Calculated properties

N on O's site next to Zn on In's site in bixbyite In2O3 (space group Ia-3) (charge +3, spin 1/2, on the In site with 6 O at a mean 2.19 Å, about C1 symmetry, nucleus: In with 5 O at 2.07 to 2.17 Å, 3.69 Å from the atom with the most spin) was studied in r2SCAN on HSE06 geometries (remark: the sign means little, as η is near 1), where its e²Qq/h of ¹¹⁵In equals -181 MHz.